Simulation summary

Calculations on the TiN(100) [Fm-3m]/GeTe(100) [Fm-3m] interface with r2SCAN+rVV10 (remark: this method failed a lab check: work of separation) yield a work of separation of 1.00 J/m².
With r2SCAN+rVV10, we obtain for the IrGe4(10-11) [P3121]/ZrN(100) [Fm-3m] interface a work of separation of 1.93 J/m², a shortest interatomic distance across the interface of 2.51 angstrom and a work function of IrGe4 minus that of ZrN of 2.53 eV.
With r2SCAN+rVV10, we obtain for the SrF2(110) [Fm-3m]/SiB3(110) [Imma] interface a work of separation of 0.968 J/m², a shortest interatomic distance across the interface of 1.43 angstrom and an interface dipole potential of -2.36 eV.
Calculations on the IrO2(100) [P42/mnm]/Ga2Se3(010) [Cc] interface with r2SCAN+rVV10 (remark: this method failed a lab check: work of separation) yield a work of separation of 1.24 J/m².
With r2SCAN+rVV10, we obtain for the Ag2ZnSiO4(010) [Pc]/RuSb2(010) [Pnnm] interface a work of separation of 0.884 J/m², a shortest interatomic distance across the interface of 2.02 angstrom and an interface dipole potential of 0.188 eV.
Calculations on R-3m MgCN2(01-12) on I4/mmm Ba4As2O(001) with r2SCAN+rVV10 yield a work of separation of 0.684 J/m², a shortest interatomic distance across the interface of 2.74 angstrom and an interface dipole potential of 1.04 eV.
With r2SCAN+rVV10, we obtain for the ZrOS(110) [P213]/BaSrTi2O6(100) [I4mm] [perovskite (110)] interface a work of separation of 1.55 J/m², a shortest interatomic distance across the interface of 2.18 angstrom and an interface dipole potential of 1.71 eV.
Calculations on Fm-3m Al(111) on P6/mmm YB2(10-11) with r2SCAN+rVV10 yield a work of separation of 2.34 J/m², a shortest interatomic distance across the interface of 2.14 angstrom and a work function of Al minus that of YB2 of 0.722 eV.
Calculations on the Pb(100) [Fm-3m]/AlNbO4(20-1) [C2/m] interface, fit 2 with r2SCAN+rVV10 (remark: this method failed a lab check: work of separation) yield a work of separation of 0.308 J/m².
With r2SCAN+rVV10, we obtain for CuAu(101)/tungsten carbide-structured MoC(10−11) a work of separation of 2.95 J/m², a work of adhesion (capped at twice the metal surface energy) of 2.81 J/m², a θ_c of 0 degrees and a vertical distance across the interface of 2.20 angstrom.
Calculations on the CoAl(110) [Pm-3m]/AlGaN2(100) [Pmc21] [wurtzite (11-20)] interface with r2SCAN+rVV10 (remark: this method failed a lab check: work of separation) yield a work of separation of 2.00 J/m².
With r2SCAN+rVV10, we obtain for the Pt(110) [Fm-3m]/YIr2(110) [Fd-3m] interface, fit 3 a work of separation of 5.38 J/m², a shortest interatomic distance across the interface of 2.66 angstrom and a work function of Pt minus that of YIr2 of 1.15 eV.
With r2SCAN+rVV10, we obtain for R-3c RhF3(10-14) on C2/m MgV2O6(001), fit 2 a work of separation of 1.60 J/m², a shortest interatomic distance across the interface of 1.98 angstrom and an interface dipole potential of 2.02 eV.
Calculations on the TaSi2(0001) [P6422]/TaN(100) [Fm-3m] interface with r2SCAN+rVV10 yield a work of separation of 2.87 J/m², a shortest interatomic distance across the interface of 2.27 angstrom and a work function of TaSi2 minus that of TaN of 1.22 eV.
Calculations on the AlN(11-20) [P63mc]/Lu2WO6(100) [P2/c] interface with r2SCAN+rVV10 yield a work of separation of 1.57 J/m², a shortest interatomic distance across the interface of 1.79 angstrom and an interface dipole potential of 1.10 eV.
With r2SCAN+rVV10, we obtain for the FeAl6(001) [Cmcm]/WSe2(0001) [P63/mmc] interface (remark: this method failed a lab check: work of separation) a work of separation of 0.428 J/m².
Calculations on Fm-3m Pt(100) on P21/c HfO2(10-1) with r2SCAN+rVV10 (remark: this method failed a lab check: work of separation) yield a work of separation of 1.62 J/m².
With r2SCAN+rVV10, we obtain for the GeS(001) [Pnma]/HfO2(110) [Pca21] interface, fit 2 a work of separation of 1.22 J/m², a shortest interatomic distance across the interface of 1.85 angstrom and an interface dipole potential of 0.902 eV.
With r2SCAN+rVV10, we obtain for Fm-3m Pt(100) on I41/amd HfSiO4(110) (remark: this method failed a lab check: work of separation) a work of separation of 1.02 J/m².
Calculations on the Sb2Te(0001) [P-3m1]/Ca2SnO4(010) [Pbam] interface with r2SCAN+rVV10 (remark: this method failed a lab check: work of separation) yield a work of separation of 0.525 J/m².
With r2SCAN+rVV10, we obtain for the ZnF2(101) [P42/mnm]/TiO2(101) [P42/mnm] interface, fit 2 a work of separation of 2.19 J/m², a shortest interatomic distance across the interface of 2.02 angstrom and an interface dipole potential of 0.908 eV.
Calculations on the MoSi2(101) [I4/mmm]/Ge4As2Te7(0001) [R-3m] interface with r2SCAN+rVV10 (remark: this method failed a lab check: work of separation) yield a work of separation of 0.795 J/m².
With r2SCAN+rVV10, we obtain for the Cu3Al(100) [Pmmn]/Ca4As2O(101) [I4/mmm] interface (remark: this method failed a lab check: work of separation) a work of separation of 1.34 J/m².
With r2SCAN+rVV10, we obtain for the PaAs(100) [Fm-3m]/SnSe(010) [Cmcm] interface (remark: this method failed a lab check: work of separation) a work of separation of 1.06 J/m².
Calculations on I-42d CuAlS2(110) on Fm-3m CdF2(110) with r2SCAN+rVV10 yield a work of separation of 1.49 J/m², a shortest interatomic distance across the interface of 1.76 angstrom and an interface dipole potential of 1.92 eV.
Calculations on the Zn(0001) [P63/mmc]/CdTe(110) [F-43m] interface with r2SCAN+rVV10 (remark: this method failed a lab check: work of separation) yield a work of separation of 0.360 J/m².
Calculations on the LaNbO4(110) [C2/c]/BAs(110) [F-43m] interface with r2SCAN+rVV10 yield a work of separation of 0.442 J/m², a shortest interatomic distance across the interface of 2.87 angstrom and an interface dipole potential of -0.527 eV.
Calculations on the GaGeTe(0001) [R-3m]/Ge2Sb2Te5(0001) [P-3m1] interface with r2SCAN+rVV10 yield a work of separation of 0.283 J/m², a shortest interatomic distance across the interface of 4.02 angstrom and an interface dipole potential of -0.00680 eV.
With r2SCAN+rVV10, we obtain for the Sn(101) [I41/amd]/HoTl(110) [Pm-3m] interface a work of separation of 1.64 J/m², a shortest interatomic distance across the interface of 2.92 angstrom and a work function of Sn minus that of HoTl of 0.336 eV.
Calculations on the NaN3(11-20) [R-3m]/BaSnF6(11-20) [R-3] interface with r2SCAN+rVV10 yield a work of separation of 0.505 J/m², a shortest interatomic distance across the interface of 2.29 angstrom and an interface dipole potential of -0.441 eV.
With r2SCAN+rVV10, we obtain for bilayer Bi4Te3Se3 (remark: this method failed a lab check: work of separation) a work of separation of 0.286 J/m².
Calculations on Au(001)/wurtzite-structured ZnO(10−10) with r2SCAN+rVV10 (remark: this method failed a lab check: a work of adhesion's change between two substrates) yield a work of separation of 1.26 J/m², a work of adhesion (capped at twice the metal surface energy) of 1.26 J/m² and a θ_c of 95.6 degrees.